First-principles data

rhombohedral Ga<sub>2</sub>SeS (#160), nanosheet, 2 layers by r2SCAN+D3(BJ) (remark: doubtful) => electron affinity 3.56 eV